Computed values

HSE03 predicts that tetragonal ZrTi2ZnIn2 (space group I4/mmm) has a cell volume per atom of 18.8 A^3/atom.